First-principles data

* SnGe₃O₈ in Cmmm: PBEsol lowest zone-centre optic mode frequency (negative when imaginary) 129.9 cm^-1